Calculated properties

Task: estimate the MACE-MPA-0+D3(BJ) (machine-learned potential) result for tetragonal ReCs₃O₄ (space group I4̄2m, #121) (remark: doubtful: it relaxed to a cell whose proportions differ from the given one's by over 8%).
Answer: compression modulus 30 GPa

Q: What does HSE06 give for tetragonal yttrium disilicide ((001) in-plane biaxial strain of +1.2%)?
A: The theoretical band gap is 0.00 eV.
Measurements on unstrained YSi2 (phase not stated) find a band gap of 0 eV (metallic, no gap).

Task: estimate the PBEsol result for trigonal SrBa₂Sb₂ (space group P3̄m1, #164) (remark: without LO-TO splitting).
Answer: highest optical phonon frequency at Γ 119 cm-1

Q: What does vdW-DF2 give for tetragonal AlSnMg₆ (space group P4/mmm, #123) ((100) plane strained biaxially by +1.5%, remaining dimensions unchanged)?
A: The theoretical band gap is 0.00 eV.